Calculated properties

| crystal | symmetry | method | formation energy [eV/atom] |
|---|---|---|---|
| Zn4Ta2N | #174 | DFT-PBEsol | -0.4 |
| HfLaO | #147 | DFT-r2SCAN | -1.9 |